* amorphous HfO2 with 6.7 OH groups/nm², O atom (bonded to S, and to Hf of the surface) of intact adsorbed SOCl2, coverage 0.84 per nm²: HSE06 ΔSCF on r2SCAN+rVV10 geometries (remark: its lab check passed, but had no case like this; one small patch, and a learned potential made the glass; at best metastable, as a reacted form is lower) O 1s BE (vs. E_vac of the adsorbate-free surface, one-point calibration to experiment) 537.56 eV, O 1s binding energy shift relative to the substrate peak 3.21 eV
* α-cristobalite SiO2(101) surface with 4.9 single silanol groups per nm², band of the bend of OH bonded to Hf and Si (one mode per cell) at the reacting site before the step O-Hf(OMe)3* + H2O → O-Hf(OH)(OMe)2* + MeOH (earlier: Hf(OMe)4 monomer binds at O-H and loses OMe as MeOH), 1.6 nm² cell: DFT-PBEsol (remark: not checked against measurements; rough, from few k-points) per-cell infrared absorption intensity summed over x and y in the surface plane 260 km/mol